First-principles data

Q: What does DFT (r2SCAN) give for MnFeRh2Te2 [P-4m2]?
A: The total magnetic moment per atom is 1.5 Bohr magnetons per atom.

Task: estimate the DFT (r2SCAN) result for orthorhombic K2CuF5 [#62].
Answer: total magnetic moment per atom 0.0 Bohr magnetons per atom

Task: estimate the r²SCAN+rVV10 result for monoclinic NaLi2F6 [#12].
Answer: total magnetic moment per atom 0.0 Bohr magnetons per atom

Task: estimate the r²SCAN+rVV10 result for tetragonal LiReO4 [#82].
Answer: total magnetic moment per atom 0.0 Bohr magnetons per atom

Task: estimate the r²SCAN+U result for orthorhombic K2MgCrF6 [#26].
Answer: total magnetic moment per atom 0.0 Bohr magnetons per atom

Task: estimate the DFT (r2SCAN) result for tetragonal CaCuAsF [#129].
Answer: total magnetic moment per atom 0.0 Bohr magnetons per atom

Task: estimate the r²SCAN+rVV10 result for monoclinic NaSbS2 [#14].
Answer: total magnetic moment per atom 0.0 Bohr magnetons per atom

Q: What does DFT (PBE) give for tetragonal LiFe2Ga4 [#139]?
A: The total magnetic moment per atom is 0.0 Bohr magnetons per atom.

Task: estimate the r²SCAN+U result for monoclinic Sr2Co2O5 [#6].
Answer: total magnetic moment per atom 0.0 Bohr magnetons per atom

Task: estimate the DFT (r2SCAN) result for cubic NaMgAs [#216].
Answer: total magnetic moment per atom 0.0 Bohr magnetons per atom

Task: estimate the DFT (r2SCAN) result for LiCd13Ti6Cl38 [R-3] (remark: the magnetic order is undecided).
Answer: total magnetic moment per atom 0.2 Bohr magnetons per atom

Task: estimate the DFT (r2SCAN) result for Cs2CoH5 [Fmm2].
Answer: total magnetic moment per atom 0.0 Bohr magnetons per atom